compound & system & theory & remark & result \\
\hline
the Cu adatom on Al/Cu-terminated D513 Cu2Al3(10-10) & ideal cut, lowest-energy termination & r2SCAN + transition-state theory with r2SCAN vibrations & this method missed its lab check on pure metals' adatoms; its lowest form is Cu on Al's site plus Al adatom; a lower form of the defect may exist; this ideal face wouldn't be stable in equilibrium & log10 of the surface-defect hopping diffusivity in cm²/s at 300 °C, parallel to [010] -10.4; log10 of the surface mass-transport diffusivity δD (cm³/s) at 100 °C along [010], stoichiometric crystal -27.7; log10 of the surface mass-transport diffusivity δD (cm³/s) at 300 °C along [010], stoichiometric crystal -21.4; log10 of the surface mass-transport diffusivity δD (cm³/s) at 400 °C along [010], stoichiometric crystal -19.7 \\
Si vacancy at the Ca-terminated CaSi(010) surface (CrB structure) & most stable termination, unreconstructed & PBEsol + transition-state theory with r2SCAN vibrations & the same calculation in r2SCAN missed its lab check on pure metals' adatoms; uses lower magnetic states in which it wasn't relaxed & log10 of the single-defect diffusivity transverse to [001] in cm² s⁻¹ at 300 °C -26.5; log10 of the mass-transfer surface diffusivity δ_s·D_s in cm^3/s across [001] at 100 °C, stoichiometric composition -66.6; log10 of the mass-transfer surface diffusivity δ_s·D_s in cm^3/s across [001] at 300 °C, stoichiometric composition -46.0; log10 of the mass-transfer surface diffusivity δ_s·D_s in cm^3/s across [001] at 400 °C, stoichiometric composition -40.2 \\
copper adatom on the aluminum/copper-terminated (20-1) face of CuAl (C2/m) & ideal cut, cell with β = 125° & r2SCAN + transition-state theory with r2SCAN vibrations & this method missed its lab check on pure metals' adatoms; a lower path may exist; a lower form of the defect may exist; another, rearranged cut of this plane is lower; this ideal face wouldn't be stable in equilibrium & log10 of the single-defect diffusivity transverse to [0-10] in cm² s⁻¹ at 300 °C -14.2; log10 of the mass-transfer surface diffusivity δ_s·D_s in cm^3/s across [0-10] at 100 °C, stoichiometric composition -31.9; log10 of the mass-transfer surface diffusivity δ_s·D_s in cm^3/s across [0-10] at 300 °C, stoichiometric composition -24.0; log10 of the mass-transfer surface diffusivity δ_s·D_s in cm^3/s across [0-10] at 400 °C, stoichiometric composition -21.8 \\
Si vacancy on the Si/Zr-terminated (001) surface of CrB-type ZrSi & without surface reconstruction & RPBE + transition-state theory with r2SCAN vibrations & the same calculation in r2SCAN missed its lab check on pure metals' adatoms; may depend on the cell's size; this ideal face wouldn't be stable in equilibrium & log10 of the single-defect diffusivity transverse to [100] in cm² s⁻¹ at 300 °C -23.5; log10 of the mass-transfer surface diffusivity δ_s·D_s in cm^3/s across [100] at 100 °C, stoichiometric composition -65.5; log10 of the mass-transfer surface diffusivity δ_s·D_s in cm^3/s across [100] at 300 °C, stoichiometric composition -45.3; log10 of the mass-transfer surface diffusivity δ_s·D_s in cm^3/s across [100] at 400 °C, stoichiometric composition -39.7 \\
self-adatom on bcc Mo(111) & without surface reconstruction & RPBE + transition-state theory with r2SCAN vibrations & the same calculation in r2SCAN missed its lab check; this ideal face wouldn't be stable in equilibrium & base-10 logarithm of the defect diffusion coefficient (cm²/s) at 300 °C -18.0 \\
V_Al on the Al-terminated D0_22 Al3Ta(101) surface & most stable termination, unreconstructed & r2SCAN + transition-state theory with r2SCAN vibrations & this method missed its lab check on pure metals' adatoms; this ideal face wouldn't be stable in equilibrium & log10 of the surface-defect hopping diffusivity in cm²/s at 300 °C, parallel to [010] -9.3; log10 of the surface mass-transport diffusivity δD (cm³/s) at 100 °C along [010], stoichiometric crystal -25.5; log10 of the surface mass-transport diffusivity δD (cm³/s) at 300 °C along [010], stoichiometric crystal -20.4; log10 of the surface mass-transport diffusivity δD (cm³/s) at 400 °C along [010], stoichiometric crystal -19.0 \\
Si-site vacancy at the Si-terminated surface of the MnP-type PdSi(100) slab & without surface reconstruction & RPBE + transition-state theory with r2SCAN vibrations & the same calculation in r2SCAN missed its lab check on pure metals' adatoms; another, rearranged cut of this plane is lower; this ideal face wouldn't be stable in equilibrium & log10 of the surface-defect hopping diffusivity in cm²/s at 300 °C, parallel to [010] -7.2 \\
Si vacancy on the Si-terminated B20-RhSi(110) surface & most stable termination, unreconstructed & r2SCAN + transition-state theory with r2SCAN vibrations & this method missed its lab check on pure metals' adatoms; a lower path may exist & log10 of the single-defect diffusivity transverse to [001] in cm² s⁻¹ at 300 °C -20.0; log10 of the mass-transfer surface diffusivity δ_s·D_s in cm^3/s across [001] at 100 °C, stoichiometric composition -47.3; log10 of the mass-transfer surface diffusivity δ_s·D_s in cm^3/s across [001] at 300 °C, stoichiometric composition -34.4; log10 of the mass-transfer surface diffusivity δ_s·D_s in cm^3/s across [001] at 400 °C, stoichiometric composition -30.8 \\